First-principles data

Formula  Space group  Functional  B0 [GPa]
MgY3Ga2  P4/mmm  DFT-HSE06  59
Heusler TiCo2Al  Fm-3m  DFT-r2SCAN  187
LuGaF6  R-3  DFT-r2SCAN  19
Cr4AgZnSe8  F-43m  DFT-PBEsol  80